Simulation summary

[r²SCAN+rVV10] Nd₂BiTe₄ in Imma, no. 74: reflectance difference between polarizations at 633 nm = 24 points, avg. imaginary dielectric constant from band-to-band transitions (800–2500 nm) = 1.6, volume-normalized absorption cross-section of a small spherical particle in water, averaged over λ = 700–1350 nm = 17.3 μm² per μm³, volume-normalized absorption cross-section of a small spherical particle in water, averaged over λ = 400–700 nm = 17.3 μm² per μm³
[r2SCAN meta-GGA] Y₄RhH₁₂ in Im-3m, no. 229: mass per unit volume = 4.67 g/cm3, cohesive energy per atom = 3.41 eV per atom, DOS at EF = 0.232 per eV per atom